Computed values

Crystal; Space group; Theory; Lattice constant a [Å]; Lattice constant b [Å]; Lattice constant c [Å]
MnFe2Pt2Ni7; Pmm2, no. 25; GGA-PBE; 3.643; 3.671; 10.89